PET-MAD, harmonic, on a structure that the potential relaxed and DFT didn't predicts that orthorhombic MoSi$_{3}$ (Pmma) has a lowest Γ-point optical phonon frequency from a machine-learned potential (negative if imaginary) of 53 cm^-1, a highest Γ-point phonon frequency without LO-TO splitting (machine-learning potential) of 516 cm^-1, a MLIP-predicted frequency of the softest cell-doubling mode (negative for an unstable mode) of 18 cm^-1, a frequency of the most unstable phonon mode with a machine-learned interatomic potential (negative, or 0 if all modes are stable) of 0 cm^-1, a highest phonon frequency from a machine-learned interatomic potential of 516 cm^-1 and an average vibrational frequency calculated with a machine-learned force field of 292 cm^-1.